DFT results

DFT (LDA) gives a (1 0 0)-oriented orthorhombic In$_{5}$N$_{2}$PAs$_{2}$ surface (Imm2, #44) (film thickness 7.8 Å) an ionisation energy of 5.2 eV.